Calculated properties

Ti(OiPr)4 adsorbed on TiN(111), with a full layer of O in the places of the next N, non-dissociative adsorption, θ = 0.68 nm⁻² by r2SCAN+rVV10 (remark: an idealized termination; a bond of the surface opens) => adsorption-induced deformation energy of the surface 1.76 eV, adsorbate deformation energy 0.63 eV, interaction energy between the distorted adsorbate and distorted surface -4.46 eV, E<sub>ads</sub>,nl (nonlocal dispersion part of the adsorption energy) -0.84 eV
InGaZnO<sub>4</sub> in the amorphous state, Zn atom (bonded to 4 O; 3.03 Å from the defect) at an O vacancy holding two H (charge +2; as one H on metal and a hydroxyl; the missing O was bonded to 3 In and 1 Zn; nearest metals In at 2.0 Å, In at 2.3 Å, In at 2.4 Å, Zn at 2.4 Å and Zn at 3.0 Å) by r2SCAN (remark: not checked against measurements; a learned potential made the glass; without the cell's charged background, about 0.2 eV higher per unit of positive charge; with the core hole its sign may differ) => Zn 1s binding energy shift in the initial-state approximation, relative to the Zn mean in the pristine film 0.28 eV, initial-state Zn 1s core-level binding energy shift relative to the same atom in the defect-free structure 0.12 eV
Sb_Ge substitutional impurity in free-standing monolayer GeS with a puckered honeycomb lattice by dielectric-dependent range-separated hybrid r2SCAN (remark: the defect holds the carrier little better than the perfect sheet does; an unsure charge correction; such values missed their lab check) => (−/2−) CTL above the VBM 3.62 eV, (−/2−) CTL below the CBM -0.16 eV, CTL (-1/-2) w.r.t. vacuum -2.52 eV
thallium–bismuth neutral-atom pair in isolation, minimum-energy electronic state among those found by scalar-relativistic r2SCAN => energy of the second-lowest electron configuration found relative to the lowest at r = 2.2 Å 0.04 eV, energy of the second-lowest electron configuration found relative to the lowest at r = 2.4 Å 0.55 eV, energy of the second-lowest electron configuration found relative to the lowest at r = 2.6 Å 0.20 eV
the gas-phase dissociation TaCl2(NH2) → TaCl(NH2) + Cl by B2GP-PLYP-D3(BJ)//ωB97X-D3(BJ) (remark: not checked against measurements; a ground state's spin is unsure) => BDE at 0 K 4.96 eV
isolated Bi adatom on an unsupported 1T-ZrS<sub>2</sub> monolayer by dielectric-dependent range-separated hybrid r2SCAN (remark: such values missed their lab check) => (2+/+) CTL above the VBM 1.47 eV, (2+/+) CTL below the CBM 1.39 eV, CTL (+2/+1) w.r.t. vacuum -6.04 eV, (+/0) CTL above the VBM 1.87 eV, (+/0) CTL below the CBM 0.99 eV, CTL (+1/0) w.r.t. vacuum -5.64 eV
amorphous phase of In-Ga-Zn-O with 1:3:2 cation stoichiometry, O atom (bonded to 1 In and 2 Ga; 2.18 Å from the defect) at interstitial H (charge +1; as a hydroxyl; nearest metals Ga at 2.4 Å, Zn at 2.5 Å, Ga at 2.9 Å, In at 3.0 Å and In at 3.0 Å) by LAK on r2SCAN geometries (remark: such values missed their lab check; a learned potential made the glass) => C_Q(¹⁷O) 4.51 MHz
STHs (O-O peroxide defect, q = +2) in a-In-Zn-O (In/Zn = 1/2), on atoms within a few Å of an O site at the top of the valence band, originally bonded to Zn at 1.99 Å, In at 2.12 Å, In at 2.41 Å, Zn at 2.49 Å, Fermi level at the conduction band minimum, against the perfect film by DD-PBE0 (remark: a learned potential made the glass; not checked against measurements, and a related check on crystals missed; one site in one model) => charged-state formation energy (q = +2) 3.18 eV
a 4-atom W cluster on α-cristobalite SiO2(101) with 4.9 F per nm², lowest form found, unreacted with the surface by r2SCAN+rVV10 (remark: this method missed its lab check; a much lower form may have been missed; rests on an intact structure that is metastable against reacting with the surface) => binding energy per atom relative to isolated adatoms (positive = bound) 3.47 eV, binding energy of one atom to the rest of the adsorbed cluster, relative to an isolated adatom (positive if bound) 5.00 eV, ΔE per atom relative to bulk metal 4.62 eV, cohesive energy per atom of the adsorbed cluster, including its bonding to the surface, vs. free atoms (positive = bound) 3.73 eV, energy required to break up into separate 2- and 2-atom clusters on the surface 5.26 eV
M-phase (P21/c) Hf<sub>0.5</sub>Zr<sub>0.5</sub>O<sub>2</sub> (110) film with 12 layers of metal ions and vacuum on both sides, bare, with alternating planes of hafnium and zirconium by r2SCAN+rVV10 (remark: this method missed its lab check) => bulk-referenced out-of-plane strain between cation planes 1 and 2 (labeled from the higher-vacuum-level side) -16.5 %, bulk-referenced out-of-plane strain between cation planes 2 and 3 (labeled from the higher-vacuum-level side) 7.2 %, bulk-referenced out-of-plane strain between cation planes 3 and 4 (labeled from the higher-vacuum-level side) -4.4 %, bulk-referenced out-of-plane strain between cation planes 4 and 5 (labeled from the higher-vacuum-level side) 1.6 %, bulk-referenced out-of-plane strain between cation planes 5 and 6 (labeled from the higher-vacuum-level side) -1.2 %, bulk-referenced out-of-plane strain between cation planes 6 and 7 (labeled from the higher-vacuum-level side) 0.7 %
Ir in Fm-3m, no. 225, unsupported nanowire of diameter 0.63 nm with its axis along [110], made, 6 atoms in one repeat length by r2SCAN (remark: not checked against measurements; the relaxation wasn't fully converged; magnetic here, unlike the bulk, perhaps spuriously) => energy ΔE above the bulk crystalline phase (T = 0 K) 1.708 eV per atom, excess energy per unit nominal surface area at 0 K 3.03 J m⁻²
anatase TiO<sub>2</sub> co-doped with 2 In on Ti and 2 F on O sites per 8 formula units, lowest-energy configuration found, zero stress by HSE06 on r2SCAN+rVV10 geometries (remark: the same calculation in r2SCAN+rVV10 missed its lab check; these methods wrongly put other TiO2 phases below rutile) => relative phase energy E − E(rutile) -34.8 meV per formula unit
Cu2 cluster adsorbed on Si(111) with 1 ML H (H to top Si atom ratio of 1:1), most stable cluster geometry obtained, surface reaction not included by r2SCAN+rVV10 (remark: this method missed its lab check; rests on an intact structure that is metastable against reacting with the surface) => ΔE per atom relative to bulk metal 2.07 eV, cohesive energy per atom of the adsorbed cluster, including its bonding to the surface, vs. free atoms (positive = bound) 2.07 eV
the aqueous cleavage of the Ge-Si bond of Ge(SiH3)(OH)2-SiH3 (a cluster model of SiGe) by HF2⁻, no further explicit waters, etchant at 1 mol/L, associative path by ωB97M-V/C-PCM//B3LYP-D4 (remark: this method missed its lab check; with so few waters the separated reactants lie too high, so the etchant seems too reactive) => Gibbs free energy of the reactant complex relative to the separated reactants at 25 °C 3.6 kJ mol⁻¹, ΔG<sub>TS1</sub> relative to the sum of the isolated reactants (Ge–F bond making, T = 25 °C) 45.2 kJ mol⁻¹, Gibbs free energy of the first intermediate (adduct) relative to the separated reactants at 25 °C 18.3 kJ mol⁻¹, Gibbs free energy of TS2 (Ge–Si bond cleavage) relative to the separated reactants at 25 °C 112.0 kJ mol⁻¹, Gibbs free energy of the second intermediate (bond cleaved, new group on the central atom) relative to the separated reactants at 25 °C 104.6 kJ mol⁻¹, G<sub>rel</sub> of the 3rd TS (2 H transfers, T = 25 °C, separated reactants as reference) 104.8 kJ mol⁻¹
potassium–calcium neutral-atom pair in isolation, lowest-energy state found, with respect to the isolated atoms by scalar-relativistic CCSD(T) (remark: not checked against measurements) => energy relative to the separated atoms at R = 1.8 Å 8.543 eV, energy relative to the separated atoms at R = 2 Å 5.322 eV, energy relative to the separated atoms at R = 2.2 Å 3.507 eV, energy relative to the separated atoms at R = 2.4 Å 2.449 eV, energy relative to the separated atoms at R = 2.6 Å 1.735 eV, energy relative to the separated atoms at R = 2.8 Å 1.153 eV
bare Mo(110) surface, reaction Mo(PhEt)2 → Mo(PhEt)* + PhEt* (Mo(PhEt)2 = bis(ethylbenzene)molybdenum) at a full inhibitor layer of butanethiol (bound by BuSH → C4H9S* + ½ H2; 5.9 per nm²), less one molecule per cell,, 1.54 nm² slab cell, gas phase at 10 Pa by transition-state theory on r2SCAN+rVV10 (remark: not checked against measurements; a structure isn't fully relaxed; from a constrained structure, not a true saddle; the final products' energy is unknown; the inhibitors move aside, over an unknown barrier; with estimated vibrations) => lg(r<sub>net</sub> / s⁻¹) per site, competing pathways excluded, T = 150 °C -96.0, lg(r<sub>net</sub> / s⁻¹) per site, competing pathways excluded, T = 250 °C -77.9, lg(r<sub>net</sub> / s⁻¹) per site, competing pathways excluded, T = 350 °C -65.5